Simulation summary

Task: estimate the OFR2 result for Sb on the Te site (site 2 of 2) in monoclinic Ag2Ga2SeTe3 in C2 (1 out of 12) (remark: doubtful: it includes the strain energy of another functional's geometry).
Answer: substitution energy E_sub 1.10 eV

Task: estimate the r²SCAN result for W substituting for Al (site 2 of 2) in D022 NbAl3 in I4/mmm (1 in 27).
Answer: a 3.850 Å, cell parameter along the c axis 8.564 Å, average nearest-neighbor distance at the 12-coordinate dopant site 2.801 Å and relative variation of the volume per atom 0.654 %

Task: estimate the PBEsol result for the (110) surface of tetragonal CoPdNi2 in P4/mmm (3.6 Å thick film).
Answer: γ_surf 2.34 J/m2

Q: What does LDA give for Li on the Mg site (site 2 of 3) in tetragonal Ba2Mg4InGa3 in P-4m2 (1 out of 16)?
A: The N(E) within ~0.4 eV of E_F is 0.660 states/eV per atom.

Q: What does GAM give for a thin (100)-oriented layer of SrCa2Zn2 (film thickness ~9 Å, plane indexed on the ordered lattice)?
A: The electron work function is 2.75 eV.

Q: What does HSE06 give for the (110) surface of cubic LuPo in Fm-3m (10.9 Å thick film)?
A: The N(E) within ~0.2 eV of E_F is 0.760 states/eV per atom.

Q: What does LDA give for the (110) surface of tetragonal ordered Sr1.5Ca0.5Zn in P4mm (5.4 Å thick film)?
A: The N(E) within ~0.2 eV of E_F is 0.883 states/eV per atom.

Q: What does LDA give for a thin (10-10)-oriented layer of Zr6VGa2 (thickness: approx. 13 Å, indexing: ordered cell, substitution: In for outermost Ga)?
A: The electron work function is 4.16 eV.

Q: What does PET-OMAD-S (machine-learned potential) give for Au on the Cu site in monoclinic PtCuZn3 in C2/c (1 out of 6)?
A: The substitution energy E_sub is -0.09 eV.

Q: What does PET-OMat-S (machine-learned potential) give for the (11-20) surface of hexagonal Pt2Te in P63/mmc (7.8 Å thick film)?
A: The γ_surf is 0.94 J/m2.

Task: estimate the r²SCAN result for Bi on the Sb site in orthorhombic La5Ir2Sb in Fmmm (1 out of 4).
Answer: N(E) within ~0.4 eV of E_F 0.869 states/eV per atom

Task: estimate the vdW-DF3-opt2 result for the (110) surface of Ag2SiAs2 in I-42d (14.4 Å film) (remark: doubtful: it includes the strain energy of another functional's geometry).
Answer: γ_surf 0.57 J/m2

Q: What does HSE06 give for Rh on the Y site in β-Y2Si2O7 in C2/m (1 out of 6)?
A: The a is 6.778 Å, the cell length b is 8.826 Å, the cell parameter along the c axis is 4.702 Å, the average nearest-neighbor distance at the 6-coordinate dopant site is 2.068 Å and the relative variation of the volume per atom is -3.705 %.

Q: What does r²SCAN give for the (100) surface of monoclinic Sn5Se5S in C2/m (12.2 Å thick film)?
A: The γ_surf is 0.45 J/m2.

Task: estimate the vdW-DF-cx result for the (101) surface of tetragonal LaAgF4 in P4/mmm (9.9 Å thick film).
Answer: E_vac − E_CBM 3.22 eV

Q: What does HSE06 give for tetragonal Zr2CoNiBi2 in P-4m2?
A: The calculated bandgap energy is 0.00 eV.

Q: What does r2SCAN+SOC give for the (100) surface of CsHIF7 in P-1 (10.2 Å film)?
A: The E_vac − E_CBM is 2.95 eV.

Q: What does r²SCAN give for the (11-20) surface of rhombohedral Al2B3P4As in R3m (5.2 Å thick film) (remark: doubtful: the cells may differ in a second way, such as a distortion that only some of them made, so their differences needn't come from the stated change)?
A: The calculated bandgap energy is 0.00 eV.

Q: What does rVV10 give for a freestanding sheet of monoclinic PdV2S2Se4 in C2/m (layer number N = 1)?
A: The heat of formation is -0.48 eV/atom.

Task: estimate the r²SCAN result for the (010) surface of monoclinic CaSn2Se3 in C2/m (6.3 Å thick film).
Answer: avg. NN distance r_NN 2.933 Å, distance between the top and bottom atomic planes of the slab 4.051 Å and smallest interatomic separation 2.931 Å

Task: estimate the vdW-DF-cx result for Cl on the S site in trigonal In6Se5S in P3m1 (1 out of 4) (remark: doubtful: it includes the strain energy of another functional's geometry).
Answer: substitution energy E_sub 0.50 eV

Q: What does r2SCAN+SOC give for monoclinic Pd5Au2Zn2 in C2/m?
A: The atomic volume is 15.1 Å3/atom.

Q: What does PBEsol give for the (100) surface of BaPt2As2 in I4/mmm (4.5 Å film)?
A: The γ_surf is 0.92 J/m2.

Q: What does r²SCAN give for Li on the Ru site in orthorhombic RuB2 in Pmmn (1 out of 8)?
A: The N(E) within ~0.4 eV of E_F is 0.226 states/eV per atom.

Task: estimate the HSE06 result for Sb on the Te site in tetragonal Ra2TeF2 in I4/mmm (1 out of 5) (remark: doubtful: the cell's symmetry or starting geometry may have kept it from a lower structure).
Answer: calculated energy gap between occupied and unoccupied states 0.000 eV

Q: What does optB86b-vdW give for Ag3GaAl2 in Pmmn?
A: The N(E) within ~0.4 eV of E_F is 0.248 states/eV per atom.

Q: What does rev-vdW-DF2 give for a neutral vacancy on the Cu sublattice in tetragonal AuCu2InS4 in I-42m (32-atom supercell, referenced to the pure elements) (remark: doubtful: it includes the strain energy of another functional's geometry)?
A: The defect formation enthalpy ΔH_f is 1.49 eV.

Task: estimate the vdW-DF2 result for Ge on the Sb site in rhombohedral BiSbAs2 in R3m (1 out of 7).
Answer: substitution energy E_sub 0.13 eV

Q: What does HSE06 give for monoclinic ZnS in Cm?
A: The calculated maximum bandgap in the neighbourhood of the Fermi energy is 3.556 eV and the calculated energy gap between occupied and unoccupied states is 3.556 eV.
Experiment gives ZnS (zincblende, F-43m) a band gap of 3.7 eV (300 K).

Q: What does r²SCAN give for As on the O site (2-fold site) in monoclinic MgV2O6 in C2/m (1 out of 36)?
A: The total magnetization of the cell is 0.999 Bohr magnetons and the maximum local spin moment is 0.298 Bohr magnetons.

Task: estimate the r²SCAN result for the (010) surface of monoclinic Zr3Ti2TaN6 in C2/m (9.4 Å thick film).
Answer: electron work function 2.66 eV

Task: estimate the LDA result for LaY3Pd12 in P4/mmm.
Answer: N(E) within ~0.4 eV of E_F 0.573 states/eV per atom